Calculated properties

Formula & Case & Functional & Remark & Energy difference between the polarities (polarized up minus down) [J/m²] \\
\hline
polar tetragonal (P4mm) PbZr$_{0.5}$Ti$_{0.5}$O$_{3}$(001) slab between the (001) faces of two short-circuited silver electrodes & 16 cation planes thick, ending in (Zr,Ti)O2 below and PbO above, ordered alloy, fcc Ag strained to fit the film, single domain & PBEsol on r²SCAN+rVV10 geometries & not checked against measurements; an interface reacted & -1.04 \\
a shorted capacitor of tetragonal (P4mm) PbTiO3 (001) between Co-ended CoAl(001) electrodes & 16 cation planes thick, ending in TiO2 below and PbO above, CsCl-type CoAl strained to fit the film, abrupt single-domain model & spin-polarized r²SCAN+rVV10 on geometries relaxed without spin & not checked against measurements & 0.25 \\
a shorted capacitor of polar (Pca21) ZrO2 (001) between W(110) electrodes & 8 cation planes thick, bcc W strained to fit the film, abrupt single-domain model, polarization counted from cubic fluorite, with 1/2 O removed and 1/2 F added for each outermost cation at its top interface & PBEsol with a finer k-mesh on r²SCAN+rVV10 geometries & not checked against measurements & -0.08 \\
a shorted capacitor of polar (Pca21) ZrO2 (001) between Ti-ended TiN(111) electrodes & 8 cation planes thick, rock-salt TiN strained to fit the film, abrupt single-domain model, polarization counted from cubic fluorite, with 1/2 F added for each outermost cation at its top interface & PBEsol with a finer k-mesh on r²SCAN+rVV10 geometries & not checked against measurements & -0.09 \\
a shorted capacitor of polar (Pca21) Hf0.5Zr0.5O2 (111) between Pt(111) electrodes & 6 cation planes thick, ordered alloy, fcc Pt strained to fit the film, abrupt single-domain model, polarization counted from cubic fluorite, with 1/2 O removed and 1/2 N added for each outermost cation at its top interface & LDA on r²SCAN+rVV10 geometries & not checked against measurements; an electrode reconstructed; an energy is sensitive to the k-mesh & 0.28 \\
ferroelectric Pca2_1 Hf$_{0.5}$Zr$_{0.5}$O$_{2}$(001) film sandwiched between Ti-terminated TiN(111) electrodes under short-circuit conditions & 8 cation planes thick, ordered alloy, rock-salt TiN strained to fit the film, abrupt single-domain model, polarization counted from cubic fluorite, with 1/2 H added for each outermost cation at its top interface & PBEsol with a finer k-mesh on r²SCAN+rVV10 geometries & not checked against measurements & 0.08 \\
wurtzite Al$_{0.67}$Sc$_{0.33}$N(0001) grown on Pt(111) and capped with Pd(111), under short-circuit conditions & 8 cation planes thick, ordered alloy with zigzag chains of the rarer cation, fcc Pt and fcc Pd strained to fit the film, abrupt single-domain model & PBEsol with a finer k-mesh on r²SCAN+rVV10 geometries & not checked against measurements & 0.11 \\